Computed values

C7Ta5Ti2 (R-3m, #166), substitutional scandium impurity at the titanium site (Sc_{Ti}), 16.7% Sc doping | DFT (r2SCAN) | unit-cell edge length a: 3.142 Å | unit-cell parameter c: 53.81 Å | average bond length at the dopant site (6 nearest neighbors): 2.263 Å | change in average atomic volume: 0.880 %
AgAsLi2S4 (I-42m, #121) | DFT (PBEsol) | formation energy: -0.59 eV per atom
Ba3Ge2Si2 (Immm, #71), substitutional aluminum impurity at the silicon site (Al_{Si}), on 1 of 10 sublattice sites | DFT (PBEsol) | DOS near EF (about ±0.4 eV): 0.544 states/eV per atom
PdTe8TiZr2, atomically thin sheet | DFT (r2SCAN) | unit-cell edge length a: 3.966 Å | unit-cell parameter b: 13.36 Å | geometric thickness (center to center of the outermost atoms): 3.628 Å
N6NbTi3Zr2 (P3m1, #156), neutral titanium-on-niobium antisite defect (Ti_{Nb}), simulation box of 48 atoms | r2SCAN+D3(BJ)-ATM (remark: doubtful: the cells may differ in a second way, such as a distortion that only some of them made, so their differences needn't come from the stated change) | DOS near EF (about ±0.4 eV): 0.382 states/eV per atom
F4InK3 (R3m, #160) | DFT (r2SCAN) | calculated Eg: 3.29 eV
ScAg3As2O8 (C2/m), S substituting for O (site 1 of 3), 1 in 16 | MACE-MPA-0 (machine-learned potential) | substitutional energy: 2.76 eV
(010) CoMo2W2 surface (Cm, #8), t_film = 4.7 Å | PBEsol+DMFT | long-time d-shell moment in the paramagnet (maximum over sites): 0.935 μ_B | maximum equal-time d-shell moment: 1.827 μ_B | ratio of the quasiparticle effective mass to the band mass: 1.609
Ba2CuF2O2 (I4/mmm, #139) | r2SCAN+SOC | DOS near EF (about ±0.4 eV): 0.114 states/eV per atom
F6FrOs (R-3, #148) | r2SCAN+D3(BJ)-ATM | largest on-site spin moment: 1.671 μ_B
Pd2NiSe4 (Imma), neutral Ni-on-Se antisite (next to 2 Ni and 2 Pd), 28-atom cell, from the pure elements | PET-OMat-S (machine-learned potential) | formation energy E_f: 2.26 eV
(100) Cd3S3Te2Zn2 surface (I-4m2, #119), t_film = 4.2 Å | DFT (LDA) (remark: doubtful: it includes the strain energy of another functional's geometry) | surface energy σ: 0.37 J m-2
HfN2Zr3 (Amm2, #38) | DFT (r2SCAN) | formation energy: -1.38 eV per atom
Zn6S2Se3Te (P-4m2), neutral Se vacancy (site 2 of 2), 24-atom cell | r2SCAN+D4+SOC | calculated width of the largest electronic gap close to EF: 1.421 eV | calculated electronic gap between occupied and empty levels: 1.421 eV
B2 CoTi, substitutional bismuth impurity at the cobalt site (Bi_{Co}), on 1 of 16 sublattice sites | AM05 | DOS near EF (about ±0.4 eV): 1.233 states/eV per atom | spin polarisation in the vicinity of the Fermi level: 3.40 % | net magnetic moment of the simulation cell (spin only): 8.83 μ_B | largest on-site spin moment: 0.884 μ_B
AsCaMg2Sb (P3m1, #156), neutral antimony-site vacancy (V_{Sb}), 45-atom supercell, referenced to the pure elements | DFT (PBEsol) (remark: doubtful) | formation energy E_f: 2.83 eV
(10-10) CaInZn surface (P-62m, #189), t_film = 6.3 Å | DFT (r2SCAN) (remark: doubtful) | DOS near EF (about ±0.2 eV): 0.799 states/eV per atom
Rb4OBr2 (I4/mmm), (100) surface, 10.8 Å film | DFT (r2SCAN) | calculated Eg: 1.10 eV
HfCrN (P4/nmm), (100) surface, 4.6 Å film | PBEsol+SOC (remark: doubtful) | total magnetic moment per atom: 0.41 μ_B/atom
Fe2Pt2V (C2/m, #12) | SevenNet-l3i5 (machine-learned potential) (remark: doubtful: it relaxed to a cell whose proportions differ from the given one's by over 8%) | lowest optical phonon frequency at Γ (imaginary shown as negative): 116.9 cm-1
ε-NNi3, substitutional magnesium impurity at the nickel site (Mg_{Ni}), on 1 of 18 sublattice sites | DFT (PBEsol) | substitutional energy: -0.47 eV
HfZr2Ga2 (P4/mbm), (101) surface, 11.5 Å film | r2SCAN+rVV10 | E_vac − EF: 3.77 eV
AgBaO6SbSr (I-4, #82) | PBEsol+D3(BJ) | bulk modulus: 128 GPa
In3S4 (I41/amd, #141), substitutional tin impurity at the indium site (Sn_{In}) (6-fold site), on 1 of 12 sublattice sites | DFT (PBEsol) | substitutional energy: 0.18 eV